Computed values

[DFT (r2SCAN)] tetragonal Hf2TcAl intermetallic in P4/mmm: bulk modulus = 154 GPa